Simulation summary

With MS2, we obtain for Hf₂TaNbTe₈ (space group C2/m) (remark: doubtful: it includes the strain energy of another functional's geometry) a ΔH_mix relative to HfTaTe₄ (P2/m) and HfNbTe₄ (P2/m) of -0.247 meV/atom.